First-principles data

Within HSE06, an Au dopant on a Hf site in m-HfO2 (N↑ − N↓ equivalent to 1 μB at q = -4 and 0 μB at q = -5) (remark: it has rearranged away from the named sites; one charge is never the lowest (negative U); an unsure charge correction; such energies were too low in their lab check) is found to have a vertical photoionisation energy for electron release from charge state -5 of 2.67 eV.